DFT results

crystal; space group; system; functional; remark; result
anatase TiO2(101) fluorinated to 5.2 terminal plus 5.2 bridging F per nm²; -; etch step *TiF + *O + HF(g) + H2O(g) → *TiF-F + *O-H + H2O(g), where F is shared with Ti (HF splitting its H-F bond over TiF and O, with H2O as the proton's relay), at a site with one Ti that starts bonded to O at 1.86, O at 1.93, O at 1.93, O at 1.96, O at 2.00 and F at 1.98 Å, 1.16 nm² cell; r2SCAN+rVV10; -; "ZPE contribution to E_coads of both molecules before reaction 0.16 eV; ΔZPE of reaction (isolated reactants to isolated products) 0.15 eV"
SiH4/PtSi(011) (b < a < c setting, Si-terminated) with 5.1 F/nm² preadsorbed; -; surface cell area 1.58 nm²; rev-vdW-DF2; "this method missed its lab check on clean surfaces; it may split as it lands"; "adsorbate binding energy (negative = attractive) -0.25 eV; adsorption energy penalty vs. the clean surface (positive = weaker binding) -0.03 eV"
TS of the protolysis GeH2I2(g) + HI(g) → GeHI3(g) + H2(g); -; singlet reaction channel; ωB97X-D3(BJ); -; "abs(ν_imag) 902 1/cm; internuclear distance R(Ge–H) of the additional bond between the two reactant fragments 1.92 Å; bond order (Mayer) of the additional Ge···H bonding interaction between the reactants 0.20; Hirshfeld charge of the first reactant fragment 0.24 e"
Ta at the Σ11 (332)[1-10] symmetric tilt grain boundary in fcc Cu; -; one solute atom per 1.20 nm²; RPBE; only its sign in r2SCAN was checked against measurements; Rice-Wang change in work of separation per solute atom, solute left in its as-cleaved position (negative if embrittling) 0.81 eV
amorphous In-Ga oxide (In:Ga = 1:1); -; "In atom (bonded to 5 O; 2.80 Å from the defect) at interstitial H (charge -1; as H on metal; nearest metals In at 1.7 Å, Ga at 2.7 Å, In at 2.8 Å, Ga at 2.8 Å and Ga at 3.4 Å)"; DFT (r2SCAN); "such values missed their lab check, which had only other elements; a learned potential made the glass; usually not the lowest form at this charge"; "C_Q(¹¹⁵In) 161 MHz; electric field gradient asymmetry parameter 0.81"
bilayer of GaSe-type Ga2SeTe (Te-Ga-Ga-Se from the bottom) on SnSe2 in AbC AbbA stacking; -; stacking written from the bottom layer up, anion sites capitalized, lattice mismatch fully accommodated by strain; HSE06-D3(BJ) on r2SCAN+rVV10 geometries; not checked against measurements; change in electrostatic potential from the bottom vacuum to the top vacuum -209.0 mV
cubic BaZrO3; Pm-3m, #221; (100) surface plane, cubic perovskite structure, 16.8 Å slab, relaxed in the 1×1 cell, cut between atomic planes 2.10 Å apart, with Zr and O outermost on one side and Ba and O on the other; DFT (r2SCAN); "may depend on the slab's thickness; may be a surface state"; "ionisation energy of the Zr- and O-terminated surface 4.94 eV; ionisation energy of the Ba- and O-terminated surface 3.27 eV"
β-Ga2O3; C2/m; Li on Ga's site next to interstitial H, on the Ga site with 4 O neighbours at a mean 1.84 Å, net spin 1 μB at charge 0 and 0 μB at charge -1; DD-r2SCAN; such values missed their lab check; "photon energy of vertical emission on electron capture at charge 0, if radiative 1.95 eV; vertical photoionization energy for electron emission from charge state -1 4.70 eV"